crystal; symmetry; case; functional; ¹³C isotropic hyperfine parameter a_iso [MHz]; ¹³C anisotropic hyperfine parameter b (A∥ = a + 2b) [MHz]; site spin magnetisation (Voronoi-cell integration) [electrons]
C; Fd-3m; S on C's site next to interstitial H, charge 0, spin 1/2, about Cs symmetry, nucleus: C with 4 C at 1.52 to 1.60 Å, 2.77 Å from the atom with the most spin; DD-PBE0 on HSE06 geometries; 19.6; 1.26; 0.010